DFT results

When Ti at the Σ11 (332)[1-10] symmetric tilt grain boundary in fcc Cu (one solute atom per 1.20 nm²) is calculated with RPBE (remark: only its sign in r2SCAN was checked against measurements), the ΔW_sep per solute atom (Rice-Wang), as-cleaved solute site, negative for embrittlement is 0.53 eV. We ran DFT-r2SCAN on C impurity at the bcc-Mo Σ13(510)[001] STGB (1 solute atom per 0.76 nm²) (remark: only its sign was checked against measurements) and found that its Rice-Wang strengthening energy per solute atom (positive = strengthening, negative = embrittling), solute in its most stable site on either fracture surface is -0.29 eV and its change in the Griffith work of interfacial separation due to the solute (most stable site on either fracture surface) is -0.06 J m-2. When Mn-doped Σ3 (111)[1-10] symmetric tilt grain boundary of fcc Rh (1 solute atom per 0.75 nm²) is calculated with DFT-r2SCAN (remark: only its sign was checked against measurements; the host has moments that may be an artifact), the Rice-Wang strengthening energy per solute atom (positive = strengthening, negative = embrittling), solute in its most stable site on either fracture surface is -0.20 eV and the change in the Griffith work of interfacial separation due to the solute (most stable site on either fracture surface) is -0.04 J m-2. When hcp Ru (11-24)[1-100] symmetric tilt grain boundary containing C (1 solute atom per 0.65 nm²) is calculated with RPBE (remark: only its sign in r2SCAN was checked against measurements), the ΔW_sep per solute atom (Rice-Wang), as-cleaved solute site, negative for embrittlement is -0.34 eV.